Simulation summary

We ran PBEsol + non-self-consistent spin-orbit coupling on rescaled r2SCAN geometries on a free-standing (001) nanofilm (thickness 1.14 nm) of TaP [I4₁md] (thickness: 8 atomic layers, termination: asymmetric (Ta on top), top-side adsorbate: ordered Cl at 9 atoms/nm², temperature: 300 K, transport axis: in-plane <100> with the lower conductance) (remark: not checked against measurements) and found that its ballistic Landauer conductance per width is 3.72 G₀/nm, its ballistic conductance per unit cross-sectional area is 0.254 ×10¹⁵ S/m², its Sharvin conductance per unit area relative to the bulk value is 7.11 and its conductivity relative to bulk at the same constant relaxation time is 5.62.
When the (101) surface of TiAl3 [I4/mmm] (D022 structure, 17.4 Å slab, relaxed in the 1×1 cell, cut between atomic planes 0.87 Å apart, with Al outermost on both sides, on one of the slab's two faces, for the Al atom 1.64 Å below the outermost atom) is calculated with r²SCAN (remark: r2SCAN probably overstates the clean faces' magnetism), the outward displacement from the ideal bulk position is 0.04 angstrom, the in-plane displacement from the bulk position is 0.01 angstrom, the Bader charge is -0.27 e, the d_min(Al-Al) is 2.657 angstrom and the local magnetic moment is 0.02 μ_B.
We ran G0W0@ωB97X-D3(BJ)//ωB97X-D3(BJ) on gaseous HNsBu2 (name: di-sec-butylamine) and found that its ionization energy of occupied level 1, counted from the highest, degenerate levels grouped is 8.6 eV, its ionization energy of occupied level 2, counted from the highest, degenerate levels grouped is 11.3 eV, its ionization energy of occupied level 3, counted from the highest, degenerate levels grouped is 11.6 eV, its ionization energy of occupied level 4, counted from the highest, degenerate levels grouped is 11.9 eV, its ionization energy of occupied level 5, counted from the highest, degenerate levels grouped is 12.1 eV and its ionization energy of occupied level 6, counted from the highest, degenerate levels grouped is 12.2 eV.
We ran r²SCAN on an O atom (bonded to 2 Ga and 2 Zn; 3.74 Å from the defect) at an O vacancy holding two H (charge 0; as two H on metals; the missing O was bonded to 3 Ga; nearest metals Ga at 1.8 Å, Ga at 2.1 Å, Ga at 2.2 Å, Ga at 3.1 Å and Zn at 3.4 Å) in amorphous GaZnO_x (Ga/Zn = 5/1) (remark: not checked against measurements; a learned potential made the glass; with the core hole its sign may differ) and found that its initial-state O 1s core-level binding energy shift relative to the O average in the defect-free film is 0.47 eV and its initial-state contribution to the O 1s binding energy shift, referenced to the same atom with no defect present is 0.07 eV.